## BaCaIn2Sn2 in P-3m1
r2SCAN meta-GGA results
N(EF) including spin-orbit coupling: 0.36 per eV per atom

## orthorhombic IrNiW in Imm2, No. 44
r2SCAN meta-GGA results
N(EF) including spin-orbit coupling: 0.65 per eV per atom
cohesive energy with SOC: 6.38 eV atom⁻¹

## hexagonal AlPtLa in P-62m, No. 189
r2SCAN meta-GGA results
N(EF) including spin-orbit coupling: 0.56 per eV per atom
cohesive energy with SOC: 5.30 eV atom⁻¹

## tetragonal SnY2Te in P4/mmm, No. 123
r²SCAN+rVV10 results
N(EF) including spin-orbit coupling: 0.22 per eV per atom

## tetragonal Sn6Ga2Ba in P4/mmm, No. 123
r2SCAN meta-GGA results
N(EF) including spin-orbit coupling: 0.46 per eV per atom

## tetragonal Zn2AuHf in P4/mmm, No. 123
r2SCAN meta-GGA results
N(EF) including spin-orbit coupling: 0.59 per eV per atom

## AgScTe3 in P21/m
r²SCAN+rVV10 results
N(EF) including spin-orbit coupling: 0.08 per eV per atom

## cubic CuTlRb2F6 in Fm-3m, No. 225
r2SCAN meta-GGA results
N(EF) including spin-orbit coupling: 0.04 per eV per atom

## orthorhombic Ni5Ta in Cmmm, No. 65
r2SCAN meta-GGA results
N(EF) including spin-orbit coupling: 0.72 per eV per atom
cohesive energy with SOC: 5.26 eV atom⁻¹

## hexagonal In3AuCa3Ge2 in P-62m, No. 189
r2SCAN meta-GGA results
N(EF) including spin-orbit coupling: 0.17 per eV per atom

## hexagonal NbLa3Sb5 in P63/mcm, No. 193
r²SCAN+rVV10 results
N(EF) including spin-orbit coupling: 0.49 per eV per atom

## ZnAuO2 in R-3m
r2SCAN meta-GGA results
N(EF) including spin-orbit coupling: 0.64 per eV per atom

## tetragonal Mo5V4Hf in P4/mmm, No. 123
r2SCAN meta-GGA results
N(EF) including spin-orbit coupling: 0.87 per eV per atom

## orthorhombic SnCu2Pd3 in Cmmm, No. 65
r2SCAN meta-GGA results
N(EF) including spin-orbit coupling: 0.33 per eV per atom

## monoclinic CrCuTe4 in C2/m, No. 12
r²SCAN+rVV10 results
N(EF) including spin-orbit coupling: 0.25 per eV per atom

## monoclinic Pt2Rh5Ni5 in C2/m, No. 12
r2SCAN meta-GGA results
N(EF) including spin-orbit coupling: 1.06 per eV per atom
cohesive energy with SOC: 4.96 eV atom⁻¹